The etch step (*N)2Si(OH)2 + H2O(g) → (*N)Si(OH)3 + *NH (H2O breaking the Si-N back bond; once the site has reacted with 1 H2O; the site also has a dative bond to *NH2) on β-Si<sub>3</sub>N<sub>4</sub>(0001) with surface group densities of 6.0 nm⁻² for OH and 6.0 nm⁻² for NH (lateral cell size: 1.50 nm²) was studied in r²SCAN+rVV10 (remark: this method missed its lab check on barriers; a higher saddle may lie on the way; includes the relief of any strain from the step before; the surface is metastable, as it has a lower form), where its barrier height ΔE‡ above the adsorbed pre-reaction complex equals 1.19 eV and its transition state energy E<sub>TS</sub> referenced to the free reactants equals 0.43 eV. The reaction O-Mn(EtCp)* + N2H4 → O-Mn(NHNH2)* + EtCpH (co-reactant's ligand exchange; following O-H* + Mn(EtCp)2 → O-Mn(EtCp)* + EtCpH; the grafted Mn is bonded to one O and one OH of the surface) on α-cristobalite SiO2(101) with 4.9 single silanols per nm² (1.63 nm² cell) was studied in ωB97M-V//r²SCAN+rVV10 (remark: r2SCAN+rVV10 missed its lab check on barriers), where its ΔE‡ (from the adsorbed state) equals 1.29 eV, its relative energy of the transition state (zero = separated reactants) equals 0.37 eV, its activation energy of the reverse reaction starting from the adsorbed products equals 0.40 eV and its energetic span of the reaction path, desorption included (largest rise from any state to a later one) equals 1.88 eV. Within RPBE//r²SCAN+rVV10, the reaction GeH3SiH3(g) → GeH2SiH3* + H* (dissociative adsorption) at the two atoms of one dimer (bare Ge and bare Ge) on clean germanium (001) surface with a 2×1 reconstruction (2.56 nm² simulation cell) (remark: r2SCAN+rVV10 missed its lab check on barriers) is found to have a ΔE‡ (from the adsorbed state) of 0.49 eV, a relative energy of the transition state (zero = separated reactants) of 0.68 eV, a reverse reaction barrier of 1.58 eV and an energetic span of the reaction path (largest rise from any state to a later one) of 0.68 eV. Within rev-vdW-DF2//r²SCAN+rVV10, the reaction O-H* + (O)2SiCl2* → (O)3SiCl* + HCl (later ligand exchange; following O-H* + SiCl4 → O-SiCl3* + HCl and then O-H* + O-SiCl3* → (O)2SiCl2* + HCl; the grafted Si is bonded to two O of the surface) on hydroxylated Al<sub>2</sub>O<sub>3</sub>(0001) of the α phase, with 15.3 bridging OH groups per nm² (computational cell spanning 1.37 nm^2) (remark: r2SCAN+rVV10 missed its lab check on barriers) is found to have a reaction barrier of 0.38 eV, an E<sub>a</sub>,rev (from adsorbed products) of 0.23 eV and an overall barrier for reaction and desorption, taken as the largest uphill energy difference from any earlier to any later state of 0.58 eV. Within HSE06-D3(BJ)//r²SCAN+rVV10, the reaction NH3 → NH2* + H* (dissociative adsorption) on bare GaAs(110) (1.35 nm² cell) (remark: r2SCAN+rVV10 missed its lab check on barriers) is found to have a ΔE‡ (from the adsorbed state) of 2.19 eV, a relative energy of the transition state (zero = separated reactants) of 0.84 eV and a reverse reaction barrier of 0.57 eV. Within HSE06-D3(BJ)//r²SCAN+rVV10, the etch step (*Si)(*SiH)2Si• + XeF2(g) → (*Si)(*SiH)2SiF + XeF(g) (the dangling bond taking F from XeF2) on H-terminated Si(110) (one H per surface Si atom) (lateral cell size: 1.25 nm²) (remark: this method missed its lab check on barriers; a barrierless path may exist; semilocal DFT tends to lower or remove radicals' barriers) is found to have a barrier height ΔE‡ above the adsorbed pre-reaction complex of 0.11 eV and a transition state energy E<sub>TS</sub> referenced to the free reactants of -0.21 eV.